DFT results

| crystal | space group | system | functional | result |
|---|---|---|---|---|
| monoclinic Pt4Si3Ge | Pm, No. 6 | under uniaxial strain of -2% in the [001] direction | DFT (r2SCAN) | lattice constant a 5.689 Å; lattice constant b 3.662 Å; lattice constant c 5.888 Å; density 12.69 g/cm³; mean distance to the nearest neighbour 2.422 Å; shortest distance from Pt to its first shell of neighbours 2.398 Å |
| CuPt-ordered GaAlAs2 | R3m | -1.5% biaxial strain in the (0001) plane | DFT (r2SCAN) | lattice constant a 3.952 Å; lattice constant c 19.78 Å; density 4.591 g/cm³; mean distance to the nearest neighbour 2.432 Å; shortest distance from As to its first shell of neighbours 2.430 Å; longest distance from As to its first shell of neighbours 2.456 Å |